Simulation summary

Calculations on the 7-cation-layer α-Al₂O₃(0001) slab (corundum, R3̄c) in vacuum (indexed on a 4.8 × 4.8 × 13.0 Å cell, 2×2 cell, bare, doped with 1 Y for Al per 78 Å² cell, dopants in the second cation layer) with r2SCAN+rVV10 (remark: not checked against measurements) yield a mean effective co-ordination number of yttrium of 6.0, an average length of the bonds formed by yttrium of 2.157 angstrom, an average atoms-in-molecules (AIM) charge on yttrium of 2.19 e and an average bond vector change in regions remote from the dopants of 0.00 angstrom.